Simulation summary

Compound, Space group, Case, Theory, Result
AgCoO2, R-3m, +1.5% shear strain between [0001] and [11-20], PET-OMat-S+D3(BJ) (machine-learned potential), energy relative to the unstrained cell 0.104 meV/atom; shear stress 0.234 GPa
titanium(IV) oxide(B), #12, under uniaxial strain of +2.4% in the [001] direction, Buckingham (force field), "energy relative to the unstrained cell 3.384 meV/atom; uniaxial stress, positive in tension 3.930 GPa"
InGaAlP3, #156, under uniaxial strain of -1.5% in the [1-100] direction, PET-OMAD-S (machine-learned potential), "energy relative to the unstrained cell 1.541 meV/atom; uniaxial stress, positive in tension -1.480 GPa"
In6WO12, #148, under uniaxial strain of +0.5% in the [1-100] direction, SevenNet-l3i5+D3(BJ) (machine-learned potential), "energy relative to the unstrained cell 0.137 meV/atom; uniaxial stress, positive in tension 0.691 GPa"
Si2CGe, #122, +1.5% (100) biaxial strain, r2SCAN meta-GGA, "energy relative to the unstrained cell 5.410 meV/atom; mean in-plane stress, positive in tension 3.861 GPa"
TlBiSe2, R-3m, -1.2% biaxial strain in the (0001) plane, DFT (PBEsol), "energy relative to the unstrained cell 1.762 meV/atom; mean in-plane stress, positive in tension -0.810 GPa"
rhombohedral barium metatitanate, #160, "+3% biaxial strain parallel to (0001), zero out-of-plane strain", WC, "energy relative to the unstrained cell 22.22 meV/atom; mean in-plane stress, positive in tension 8.421 GPa"
MnFe2Ni9, #123, "+3% biaxial strain parallel to (110), zero out-of-plane strain", SevenNet-l3i5 (machine-learned potential), "energy relative to the unstrained cell 24.75 meV/atom; mean in-plane stress, positive in tension 11.43 GPa"
cubic gallium monoarsenide, -, "-3% strain along [001], no Poisson relaxation", MACE-MPA-0 (machine-learned potential), "energy relative to the unstrained cell 6.687 meV/atom; uniaxial stress, positive in tension -3.091 GPa"
orthorhombic magnesium germanium nitride, #33, +3% (100) biaxial strain, PET-MAD-S 1.6 (machine-learned potential), "energy relative to the unstrained cell 20.05 meV/atom; mean in-plane stress, positive in tension 8.796 GPa"
Zr4TaNbMo2N8, Fmm2, "+3% biaxial strain in the (001) plane, other dimensions held", PET-MAD-S 1.6 (machine-learned potential), "energy relative to the unstrained cell 37.44 meV/atom; mean in-plane stress, positive in tension 17.57 GPa"
Al2TaNbO8, #8, +1% (010) biaxial strain, DFT (PBE), "energy relative to the unstrained cell 2.392 meV/atom; mean in-plane stress, positive in tension 3.349 GPa"
Li2HfO3, C2/m, +2% biaxial strain in the (001) plane, PET-OMAD-S (machine-learned potential), "energy relative to the unstrained cell 8.129 meV/atom; mean in-plane stress, positive in tension 5.936 GPa"
zirconium triselenide (ZrSe3), #11, under uniaxial strain of +1% in the [010] direction, r2SCAN+D3(BJ), "energy relative to the unstrained cell 0.892 meV/atom; uniaxial stress, positive in tension 1.221 GPa"
Ge9Sn2Si, #8, under uniaxial strain of -0.75% in the [001] direction, SevenNet-l3i5 (machine-learned potential), "energy relative to the unstrained cell 0.270 meV/atom; uniaxial stress, positive in tension -0.463 GPa"
Mg2CdZnS4, #121, +2.4% (001) biaxial strain, PET-MAD-S 1.6 (machine-learned potential), "energy relative to the unstrained cell 4.426 meV/atom; mean in-plane stress, positive in tension 1.287 GPa"
Sn2Ge3S2Te3, #8, under uniaxial strain of -2.4% in the [010] direction, DFT (PBEsol), "energy relative to the unstrained cell 3.214 meV/atom; uniaxial stress, positive in tension -1.637 GPa"
Mn3Ni3Sn2, #38, +1.2% (001) biaxial strain, SevenNet-l3i5 (machine-learned potential), "energy relative to the unstrained cell 2.084 meV/atom; mean in-plane stress, positive in tension 2.022 GPa"
ordered Sn0.25Ge0.125Si0.625, #8, under uniaxial strain of -2% in the [100] direction, GFN1-xTB (tight binding), "energy relative to the unstrained cell 2.417 meV/atom; uniaxial stress, positive in tension -1.546 GPa"
Sc3InN4, R-3m, +1.2% uniaxial strain along [1-100], PET-OMat-S (machine-learned potential), "energy relative to the unstrained cell 1.624 meV/atom; uniaxial stress, positive in tension 3.678 GPa"
Zn2InAl3O8, #8, under uniaxial strain of +2% in the [100] direction, PBEsol+D3(BJ), "energy relative to the unstrained cell 3.379 meV/atom; uniaxial stress, positive in tension 5.218 GPa"
AlNbAs2Br2, -, "2D form, biaxially strained in plane by +1.6%", MACE-MPA-0+D3(BJ) (machine-learned potential), "energy relative to the unstrained cell 1.711 meV/atom; mean in-plane stress, positive in tension 0.423 N/m"
ordered MoS1.5Se0.5, #160, -3% (0001) biaxial strain, PBE+D3(BJ), "energy relative to the unstrained cell 28.40 meV/atom; mean in-plane stress, positive in tension -8.806 GPa"
Mg2Zn2S3Se, #38, -1% (100) biaxial strain, PET-OMat-S+D3(BJ) (machine-learned potential), "energy relative to the unstrained cell 1.519 meV/atom; mean in-plane stress, positive in tension -1.135 GPa"